Computed values

rhombohedral CsMnF6 in R-3m, No. 166 (keeping the CsReF6 lattice) was studied in r²SCAN, where its nearest-neighbor distance averaged over all atoms equals 1.951 Å and its ⟨dNN⟩ (Mn site, 6-fold coordination) equals 1.772 Å.

Within GGA-PBEsol, Co5In2Ni in R3m (on the lattice of Co5Pd2Ni) is found to have a nearest-neighbor distance averaged over all atoms of 2.425 Å and a ⟨dNN⟩ (In site, 12-fold coordination) of 2.619 Å.

trigonal SrBi2O6 in P-31m, No. 162 (+3% [11-20] uniaxial strain, lateral dimensions fixed) was studied in r²SCAN, where its nearest-neighbor distance averaged over all atoms equals 2.178 Å, its min. O–1NN distance equals 2.126 Å and its longest O–X distance (X = first-shell neighbor) equals 2.146 Å.

tetragonal MnFeGe2 in P4/mmm, No. 123 (keeping the MnFeSi2 lattice) was studied in GGA-PBEsol, where its nearest-neighbor distance averaged over all atoms equals 2.381 Å and its ⟨dNN⟩ (Ge site, 8-fold coordination) equals 2.381 Å.

rhombohedral ordered Hg0.5Zn0.5S0.75Te0.25 in R3m, No. 160 (keeping the Cd2Zn2S3Te lattice) was studied in r²SCAN, where its nearest-neighbor distance averaged over all atoms equals 2.438 Å and its ⟨dNN⟩ (Hg site, 4-fold coordination) equals 2.652 Å.

Within r²SCAN, monoclinic Ag3HfF7 in Cm, No. 8 (+2.4% [100] uniaxial strain, lateral dimensions fixed) is found to have a nearest-neighbor distance averaged over all atoms of 2.135 Å, a min. Ag–1NN distance of 2.310 Å and a longest Ag–X distance (X = first-shell neighbor) of 3.034 Å.

Within GGA-PBEsol, cubic barium zirconate in Pm-3m, No. 221 (keeping the BaNpO3 lattice) is found to have a nearest-neighbor distance averaged over all atoms of 2.364 Å and a ⟨dNN⟩ (Zr site, 6-fold coordination) of 2.183 Å.

orthorhombic BaFePdP2 in F222, No. 22 (keeping the BaFeNiP2 lattice) was studied in GGA-PBEsol, where its nearest-neighbor distance averaged over all atoms equals 2.466 Å and its ⟨dNN⟩ (Pd site, 4-fold coordination) equals 2.280 Å.

rhombohedral Mg4Ge3Se5Te2 in R3m, No. 160 (-3% (0001) biaxial strain, out-of-plane dimension fixed) was studied in HSE, where its nearest-neighbor distance averaged over all atoms equals 2.747 Å, its min. Se–1NN distance equals 2.709 Å and its longest Se–X distance (X = first-shell neighbor) equals 2.782 Å.

monoclinic K2Li2HfS4 in C2/m, No. 12 (under +2.25% shear between [010] and [001]) was studied in HSE, where its nearest-neighbor distance averaged over all atoms equals 2.562 Å, its min. S–1NN distance equals 2.335 Å and its longest S–X distance (X = first-shell neighbor) equals 2.610 Å.

rhombohedral GST124 in R3m, No. 160 (under +1.5% shear between [1-100] and [0001]) was studied in r2SCAN+rVV10, where its nearest-neighbor distance averaged over all atoms equals 2.965 Å, its min. Ge–1NN distance equals 2.816 Å and its longest Ge–X distance (X = first-shell neighbor) equals 2.816 Å.

Within r²SCAN, rhombohedral PdAgSn6 in R-3, No. 148 (keeping the NiAgSn6 lattice) is found to have a nearest-neighbor distance averaged over all atoms of 2.661 Å and a ⟨dNN⟩ (Pd site, 6-fold coordination) of 2.643 Å.

Within r²SCAN, tetragonal Zr3Pt4As4 in I-42m, No. 121 (keeping the Zr3Pt4Sb4 lattice) is found to have a nearest-neighbor distance averaged over all atoms of 2.685 Å and an average As-site bond length (first coordination sphere) of 2.889 Å.

Within HSE, tetragonal Zr3GeO8 in I-42m, No. 121 (+1.6% [001] uniaxial strain, lateral dimensions fixed) is found to have a nearest-neighbor distance averaged over all atoms of 1.944 Å, a min. Zr–1NN distance of 2.042 Å and a longest Zr–X distance (X = first-shell neighbor) of 2.227 Å.

Within r²SCAN, tetragonal GeZrTi2O8 in P422, No. 89 (keeping the HfZrTi2O8 lattice) is found to have a nearest-neighbor distance averaged over all atoms of 1.939 Å and a ⟨dNN⟩ (Ge site, 8-fold coordination) of 2.139 Å.

Within r²SCAN, tetragonal ScCu4As2 in P42/mnm, No. 136 (keeping the ScCu4P2 lattice) is found to have a nearest-neighbor distance averaged over all atoms of 2.387 Å and a ⟨dNN⟩ (As site, 6-fold coordination) of 2.359 Å.

tetragonal PdGa5 in I4/mcm, No. 140 (under +6.75% shear between [110] and [001]) was studied in r²SCAN, where its nearest-neighbor distance averaged over all atoms equals 2.585 Å, its min. Pd–1NN distance equals 2.483 Å and its longest Pd–X distance (X = first-shell neighbor) equals 2.749 Å.

Within r²SCAN, orthorhombic PbMgSn3Se2Te3 in Amm2, No. 38 (+1% (001) biaxial strain, out-of-plane dimension fixed) is found to have a nearest-neighbor distance averaged over all atoms of 2.932 Å, a min. Sn–1NN distance of 2.802 Å and a longest Sn–X distance (X = first-shell neighbor) of 3.571 Å.

Within r²SCAN, epsilon-cobalt monosilicide (+2% [111] uniaxial strain, lateral dimensions fixed) is found to have a nearest-neighbor distance averaged over all atoms of 2.304 Å, a min. Si–1NN distance of 2.297 Å and a longest Si–X distance (X = first-shell neighbor) of 2.762 Å.

Within r²SCAN, layered perovskite strontium pyroniobate in Cmc21, No. 36 (-3% [100] uniaxial strain, lateral dimensions fixed) is found to have a nearest-neighbor distance averaged over all atoms of 1.995 Å, a min. Sr–1NN distance of 2.438 Å and a longest Sr–X distance (X = first-shell neighbor) of 3.069 Å.

trigonal V2Sn3SSe9 in P3m1, No. 156 (keeping the Ta2Sn3SSe9 lattice) was studied in r2SCAN+rVV10, where its nearest-neighbor distance averaged over all atoms equals 2.619 Å and its ⟨dNN⟩ (V site, 6-fold coordination) equals 2.562 Å.

monoclinic CrPtPdNi in P2/m, No. 10 (+1.6% (010) biaxial strain, out-of-plane dimension fixed) was studied in GGA-PBEsol, where its nearest-neighbor distance averaged over all atoms equals 2.661 Å, its min. Pt–1NN distance equals 2.661 Å and its longest Pt–X distance (X = first-shell neighbor) equals 2.716 Å.

Ru6Al in R-3 (on the lattice of Cu6Al) was studied in r²SCAN, where its nearest-neighbor distance averaged over all atoms equals 2.405 Å and its ⟨dNN⟩ (Ru site, 14-fold coordination) equals 2.677 Å.

monoclinic KAuCdS2 in P2/c, No. 13 (keeping the KAuCdSe2 lattice) was studied in r²SCAN, where its nearest-neighbor distance averaged over all atoms equals 2.591 Å and its ⟨dNN⟩ (S site, 3-fold coordination) equals 2.541 Å.